Calculated properties

1. reaction Ni(CH3C(O)CHC(CH2)O)* → Ni* + CH3C(O)CHC(CH2)O* on Ni/Si-terminated NiSi(010) (axes b < a < c): harmonic transition-state theory on rev-vdW-DF2 (remark: this method missed its lab check on barriers) log10 of the forward rate constant in s⁻¹ (200 °C) 11.2, log10 of the forward rate constant in s⁻¹ (300 °C) 11.7, log10 of the forward rate constant in s⁻¹ (400 °C) 12.0, log10 of the backward rate constant in s⁻¹ (300 °C, per site at unit coverages) 4.6
2. clean Co(0001), surface Co atom (bonded to 9 Co, and to N of the adsorbate; 0.1 Å above the adsorbate-free surface's top heavy atom) beside the adsorbed product of the step NH3 → NH2* + H* (NH3 dissociates at a bond to H), at a coverage of 1.19/nm²: r²SCAN ΔSCF on r²SCAN+rVV10 geometries (remark: its calibration, in a metal, may not carry over; the product may have lower forms; about the mean of a spin-split line) core-level Co 2p3/2 binding energy (from the Fermi level, calibrated to one measured line) 778.44 eV
3. a-InGaZnO4 at a low density of 4.75 g/cm³, Zn atom (bonded to 4 O; 3.42 Å from the defect) at an O vacancy holding one H (charge -1; as H on metal; the missing O was bonded to 2 In, 1 Ga and 1 Zn; nearest metals In at 1.7 Å, Ga at 2.0 Å, In at 2.4 Å, Zn at 2.7 Å and Zn at 3.4 Å): HSE06 on r²SCAN geometries (remark: such values missed their lab check; a learned potential made the glass; it may ionize in a larger cell; metals trap two of the electrons, and in HSE06 such forms are almost never as stable as charge +1) quadrupole coupling C_Q of ⁶⁷Zn -30.7 MHz
4. thermal ALD of HfSi on Si-terminated HfSi(210) (axes b < c < a) from HfCl4, then Si2Cl6, then H2, doses: 10 Pa for 2 s then 100 Pa for 10 s then 100 Pa for 10 s, with 5 s purges: a mean-field microkinetic model on rev-vdW-DF2 (worse than guessing on published processes) (remark: this model missed its lab check; some by-products' volatility is assumed; saturation is unsure, as dense layers rebuild the surface; no growth of HfSi; that may be false, as this functional puts deposition too far uphill) net Hf growth per cycle (100 °C) 0.00 atoms/nm², net Si growth per cycle (100 °C) 0.012 atoms/nm², net Hf growth per cycle (200 °C) 0.00 atoms/nm², net Si growth per cycle (200 °C) 0.00 atoms/nm²
5. pre-reactive complex for the oxidative addition reaction RhCl(CO) + HBr → RhHBrCl(CO) in the gas phase, multiplicity = 3: PW6B95-D3(BJ)//ωB97X-D3(BJ) (remark: not checked against measurements) enthalpy at 298 K relative to the separated reactants -46.1 kJ/mol
6. S diffusion along the (11-22)[1-100] symmetric tilt grain boundary in hcp Ru: PBEsol (remark: the same calculation in r2SCAN missed its lab check) migration barrier of the pair of substitutional S and a vacancy on Ru sites (along [1-100]) 2.38 eV, migration barrier of the pair of substitutional S and a vacancy on Ru sites (along [11-2-3]) 1.98 eV, migration barrier of the S interstitial or interstitialcy (along [1-100]) 2.72 eV, migration barrier of the S interstitial or interstitialcy (along [11-2-3]) 2.06 eV
7. rutile GeO2 (P42/mnm) doped with Mo on 6.25% of the Ge sites (2.2×10²¹ cm⁻³), periodic dopants in charge state q = 0, undoped lattice parameters from r2SCAN, w/o SOC: r²SCAN (remark: not checked against measurements) mean energy of the second-lowest minority-spin Mo d level in the conduction band (above the valence band edge) 4.20 eV, bottom of the second-lowest minority-spin Mo d level in the conduction band (above the valence band edge) 4.06 eV, top of the second-lowest minority-spin Mo d level in the conduction band (above the valence band edge) 4.32 eV, filling of the second-lowest minority-spin Mo d level in the conduction band 0.0 %, share on Mo of the second-lowest minority-spin Mo d level in the conduction band 66 %
8. amorphous In-Ga-Zn oxide (In:Ga:Zn = 5:1:3), O atom (bonded to 2 In and 2 Zn; to 2 In and 1 Zn without the defect; 2.61 Å from the defect) at interstitial H (charge -1; as H on metal; nearest metals Zn at 1.7 Å, Zn at 1.9 Å, In at 2.3 Å, Ga at 2.4 Å and Zn at 3.1 Å): LAK on r²SCAN geometries (remark: such values missed their lab check; a learned potential made the glass; usually not the lowest form at this charge) quadrupole coupling C_Q of ¹⁷O 3.62 MHz
9. dissociation of adsorbed RuO4 into adsorbed RuO3 and O on the H-covered, Al-terminated RuAl(100) surface (16.7 H nm⁻²), 1.07 nm² surface supercell: harmonic transition-state theory on RPBE//rev-vdW-DF2 (remark: the saddle has no imaginary mode on a rigid slab; the surface itself rearranges; the layer rearranges into a higher form than its reference, and a lower one may exist; may be too fast, as any rise to the separated fragments isn't counted) log10 of the reaction probability per collision from the gas (300 °C, if the layer doesn't block it) 0.0
10. wurtzite GaN alloyed with Fe at 4.17% of the cation sites, fully relaxed Ga46Fe2N48 supercell, one special quasi-random structure: r²SCAN+rVV10 (remark: not checked against measurements) electromechanical coupling kt² 1.6 %
11. V_As near the In0.5Ga0.5As/InP(001) interface, with the In0.5Ga0.5As pseudomorphic, 9.6 Å into the In0.5Ga0.5As from interface 2, at a site bonded to 2 Ga + 2 In, Fermi level at the VBM of In0.5Ga0.5As, against grey As: HSE06 (remark: one site in one model; not converged with the cell's size; not checked against measurements) formation energy (charge -1) 3.56 eV
12. the reaction CH3I* → CH3* + I* on Mo/Si-terminated tetragonal MoSi2(110): optB88-vdW//rev-vdW-DF2 (remark: the same calculation in rev-vdW-DF2 missed its lab check) activation barrier from the adsorbed reactant 0.64 eV, energy of the transition state relative to the gas-phase reactant -0.40 eV
13. cubic OsAl (Pm-3m), iron diffusing by the vacancy mechanism, substitutional on the Al site, paired with V_Al: r²SCAN (remark: this method missed its lab check) activation energy of diffusion at a fixed vacancy concentration 4.81 eV
14. regular O site near the amorphous Al2O3/SnO(001) interface, 2.7 Å into the amorphous Al2O3 from interface 1, total charge +1, reaction: O-H → H on another O, sought towards the channel's middle: HSE06+D3(BJ) + transition-state theory with a kT/h prefactor (remark: one path at one site in one model; not checked against measurements) log10 of the zero-point-corrected forward rate per second (at 125 °C) 4.7, log10 of the zero-point-corrected forward rate per second (at 400 °C) 8.3, log10 of the zero-point-corrected reverse rate per second (at 125 °C) -13.4, log10 of the zero-point-corrected reverse rate per second (at 400 °C) -2.4
15. reaction Ni(CH2CHCH2)(Cp)* → Ni(CH2CCH2)(Cp)* + H* on Ni-terminated δ-Ni2Si(100) (axes b < a < c) precovered with 3.8 Cl per nm², 1.05 nm² surface supercell: RPBE//rev-vdW-DF2 (remark: the layer rearranges into a higher form than its reference, and a lower one may exist) energy of the transition state relative to the gas-phase reactant 1.57 eV, energy of the transition state less that on the clean surface, both relative to the gas 1.18 eV
16. non-crystalline Ta72N18O10, melted and then quenched: LDA on PBEsol geometries (remark: a learned potential made the glass) density of states at the Fermi level 0.56 states/(eV atom)
17. reaction Ni(CH2CHCH2)(Cp)* → Ni(CH2CHCH)(Cp)* + H* on Al/Ni-terminated NiAl(110) precovered with 4.3 C2H5 per nm², 0.94 nm² surface supercell: r²SCAN+rVV10//rev-vdW-DF2 (remark: the same calculation in rev-vdW-DF2 missed its lab check on clean surfaces' barriers; the layer rearranges into a higher form than its reference, and a lower one may exist) activation barrier from the adsorbed reactant 1.21 eV, energy of the transition state relative to the gas-phase reactant 0.55 eV, energy of the transition state less that on the clean surface, both relative to the gas 0.33 eV
18. wurtzite GaN, calcium replacing gallium (Ca(Ga)), charge 0, spin 1/2, about Cs symmetry, nucleus: Ca with 4 N at 2.20 to 2.26 Å, part of the defect, 2.26 Å from the atom with the most spin: PBEsol on HSE06 geometries quadrupole coupling eQVzz/h of ⁴³Ca -1.65 MHz, net spin on the atom (in its Voronoi cell) 0.031 electrons
19. As dangling bond (backed by one Al, one Ga and one In) with added OH near the interface of Al2O3 on As-terminated In0.5Ga0.5As(001), at a depth of 1.1 Å in In0.5Ga0.5As, measured from interface 1 between its upper As-terminated (001) face and Al2O3: r²SCAN (remark: one site in one model; shallow levels aren't counted; a lower structure may be missing; the passivant doesn't stay bonded at the defect; the defect moves or rebonds away from this site) stable charge across the gap of In0.5Ga0.5As 0.00 e
20. clean Ta(110), C atom (in C2H5Ga; bonded to 3 H and C) of reacted GaEt3 (split into C2H5Ga (on Ta), C2H5 (on Ta), C2H4 (on Ta) and H (on Ta)), at a coverage of 0.81/nm²: r²SCAN ΔSCF on r²SCAN+rVV10 geometries (remark: not checked against measurements; other products may be lower; the hole is probably overscreened in this small cell; a charge-transfer final state, so the main line may lie higher) core-level C 1s binding-energy shift (relative to C bonded to 3 H and C in gaseous GaEt3, after adding the adsorbate-free surface's work function) -0.57 eV, final-state (screening) part of the C 1s shift (relative to C bonded to 3 H and C in gaseous GaEt3, after adding the adsorbate-free surface's work function) -1.70 eV
21. glassy SnO2, one H2 molecule, lowest-energy site in one cell, centered 1.91 Å from the nearest atom of the pristine glass, shortest contact H–O 1.84 Å: r²SCAN+rVV10 (remark: not checked against measurements; a learned potential made the glass; for the intact gas, which may also react with the glass) solution energy (from the free gas, negative if bound) 0.46 eV, zero-point correction to the solution energy 0.16 eV
22. amorphous Ga-Zn oxide (Ga:Zn = 2:1), Ga atom (with a share of the trapped electrons; neighbours O at 1.89, 1.95 and 1.98 Å; nearest metal Ga at 2.64 Å; 1.38 Å from the defect) at an O vacancy (charge 0; the missing O was bonded to 3 Ga; nearest metals Ga at 1.4 Å, Ga at 1.5 Å, Ga at 2.8 Å, Ga at 3.4 Å and Ga at 3.6 Å): r²SCAN ΔSCF (remark: not checked against measurements; a learned potential made the glass; includes a lasting rearrangement of the glass) core-level Ga 2p binding-energy shift (relative to its element's mean in the defect-free film) -0.12 eV
23. cubic GaAs, tungsten replacing gallium (W(Ga)), neutral charge state, 1 unpaired electron, defect concentration 1 × 10²⁰ cm⁻³: r²SCAN + T-matrix and Boltzmann transport (remark: this method missed its lab check; leaves out scattering by the defect's spin or reorientation; rough, as the forces aren't linear in the displacement; the force constants are rough; sensitive to a small gap between the defect's levels) mean phonon-defect scattering rate from the force-constant change alone (0.5 THz) 0.040 ns⁻¹, mean phonon-defect scattering rate from the force-constant change alone (1 THz) 0.60 ns⁻¹, mean phonon-defect scattering rate from the force-constant change alone (1.5 THz) 3.8 ns⁻¹, mean phonon-defect scattering rate from the force-constant change alone (2 THz) 24 ns⁻¹, mean phonon-defect scattering rate from the force-constant change alone (3 THz) 38 ns⁻¹, mean phonon-defect scattering rate from the force-constant change alone (4 THz) 3.4 ns⁻¹
24. gas-phase protonolysis Si(CH3)3(N(CH3)2) + HBr → SiBr(CH3)3 + HN(CH3)2: ωB97X-D3(BJ) Si-Br distance (new bond in the first product) 2.24 Å, Si-Br Mayer bond order (new bond in the first product) 1.06, Hirshfeld charge on the Si in the first product 0.37 e, H-N distance (new bond in the second product) 1.01 Å, H-N Mayer bond order (new bond in the second product) 0.98
25. initial complex formed between Ti(CH3)Cl3 and N2H4 in the gas phase before protolytic cleavage to Ti(NH2NH)Cl3 and CH4, calculated as a singlet: PBE0-D3(BJ)//ωB97X-D3(BJ) (remark: not checked against measurements) enthalpy at 298 K relative to the separated reactants -73.0 kJ/mol
26. amorphous indium gallium zinc oxide with an atomic ratio of In:Ga:Zn = 1:2:1, In atom (bonded to 6 O; 3.93 Å from the defect) at interstitial H (charge -1; as a hydroxyl; nearest metals Ga at 2.5 Å, Ga at 2.5 Å, Ga at 2.8 Å, In at 2.8 Å and In at 3.0 Å): LAK on r²SCAN geometries (remark: such values missed their lab check, which had only other elements; a learned potential made the glass; it may ionize in a larger cell; metals trap two of the electrons, and in HSE06 such forms are almost never as stable as charge +1; includes a lasting rearrangement of the glass) quadrupole coupling C_Q of ¹¹⁵In -193 MHz
27. clean Cu(110), ordered monolayer of the phosphonic acid C8H19O3P (R-PO(OH)2 → RPO3H* + ½ H2, R = octyl), 3.19 molecules per square nanometre, with 2 in the computational cell: optB88-vdW on rev-vdW-DF2 geometries (remark: this kind of calculation missed its lab check; such changes were mostly too negative; noisy by about 0.05 eV; a thicker slab binds a little more weakly) change in work function on coating -1.10 eV
28. hexagonal Ti (P6_3/mmc), self-supporting film (orientation (0001), thickness 0.46 nm), conduction along [1-100] at 300 K, 2 atomic planes thick: PBEsol on rescaled r²SCAN geometries (remark: not checked against measurements) ballistic conductance per width 8.58 G₀/nm, ballistic conductance per cross-sectional area 1.45 ×10¹⁵ S/m², ratio to the bulk's ballistic conductance per area 2.30, ratio to the bulk's conductivity (at the same constant relaxation time) 1.62, share of the ballistic conductance in the better-conducting spin channel 50 %
29. amorphous ternary oxide containing indium and gallium in a mole ratio of 3 to 1, In atom (bonded to 7 O at 2.11 to 2.64 Å), pristine structure from quench run 7: r²SCAN (remark: such values missed their lab check, which had only other elements; a learned potential made the glass) quadrupole coupling C_Q of ¹¹⁵In 270 MHz, field-gradient asymmetry η 0.45
30. a-ZrO2/a-Al2O3 stack, O atom (bonded to 3 Zr at 2.04 to 2.09 Å; 2.3 Å from the defect's centre; 4.2 Å into the amorphous ZrO2 from the interface) at interstitial H (charge -1; 2.0 Å into the amorphous ZrO2 from the interface) in a stack: PBEsol ΔSCF on HSE06 geometries (remark: atoms' shifts narrowly missed their lab check; one small model of the interface) core-level O 1s binding-energy shift (relative to the mean line inside the amorphous ZrO2 without the defect) -0.48 eV, initial-state part of the O 1s shift (relative to the mean line inside the amorphous ZrO2 without the defect) -0.53 eV, final-state (screening) part of the O 1s shift (relative to the mean line inside the amorphous ZrO2 without the defect) 0.05 eV
31. amorphous In-Ga oxide (In:Ga = 1:1), In atom (neighbours O at 2.06, 2.08, 2.09, 2.13 and 2.18 Å; nearest metal Ga at 3.00 Å; 5.25 Å from the defect) at an O vacancy holding one H (charge 0; as H on metal; the missing O was bonded to 1 In and 2 Ga; nearest metals Ga at 1.8 Å, In at 2.1 Å, Ga at 2.8 Å, In at 3.5 Å and Ga at 3.7 Å): LAK on r²SCAN geometries (remark: not checked against measurements; a learned potential made the glass; it may ionize in a larger cell; the isotropic part lacks core polarization; this form is never the stable one in HSE06) isotropic ¹¹⁵In hyperfine coupling 80.0 MHz, principal ¹¹⁵In hyperfine value (smallest in size) 78.0 MHz, principal ¹¹⁵In hyperfine value (middle in size) 78.0 MHz, principal ¹¹⁵In hyperfine value (largest in size) 83.0 MHz
32. cyclo[C(CO)CHCHCHCH] adsorbed on Rh(100): detailed balance with unit sticking on optB88-vdW//rev-vdW-DF2 (remark: the same calculation in rev-vdW-DF2 missed its lab check on binding energies) log10 of the desorption rate constant in s⁻¹ (200 °C) -21.6, log10 of the desorption rate constant in s⁻¹ (300 °C) -14.6, log10 of the desorption rate constant in s⁻¹ (400 °C) -9.8